Within r²SCAN, In₅N₂PSb₂ [Cm] is found to have a mean nearest-neighbour (NN) distance of antimony for a coordination number of 4 of 2.782 angstrom. Within r²SCAN, ordered In₀.₅Ga₀.₂₅Al₀.₂₅Sb₀.₇₅P₀.₂₅ [Cm] is found to have a mean nearest-neighbour (NN) distance of antimony for a coordination number of 4 of 2.726 angstrom. Within r²SCAN, Be2Si2Bi3Sb [C2] is found to have a mean nearest-neighbour (NN) distance of antimony for a coordination number of 4 of 2.526 angstrom and a mean nearest-neighbour (NN) distance of bismuth for a coordination number of 4 of 2.607 angstrom. MgCdSi2SbP3 [P1] was studied in r²SCAN, where its mean nearest-neighbour (NN) distance of antimony for a coordination number of 4 equals 2.657 angstrom.